Computed values

| formula | system | functional | remark | vertical charge transition level above the Al$_{0.25}$Ga$_{0.75}$N VBM (charge 0 → +1) [eV] | structural relaxation energy after vertical charging, q = 0 to q = +1 [eV] | mass-weighted distortion ΔQ (+1/0) [amu^½ Å] |
|---|---|---|---|---|---|---|
| H_i near the SiO$_{2}$/Al$_{0.25}$Ga$_{0.75}$N interfaces (polar faces of Al$_{0.25}$Ga$_{0.75}$N) | 2.4 Å into the amorphous SiO2 from interface 1, the metal face, (0001), of Al0.25Ga0.75N against SiO2, bonded to 1 O at charge +1, bonded to 1 Al + 1 Si at charge -1 | hybrid DFT (HSE06) | one site in one model; one charge is only metastable; the H stays a proton, with its electrons on the stack's own atoms; this method missed its lab check; includes rebonding | 2.45 | 1.40 | 11.5 |